Simulation summary

Formula, Space group, Case, Theory, Mean distance from Ga to its 3 nearest neighbours [Å], Mean distance from Al to its 3 nearest neighbours [Å]
monoclinic InAlGaN₂Sb, "Cm, monoclinic", 1 + 1 superlattice, PBEsol, 1.920, 1.866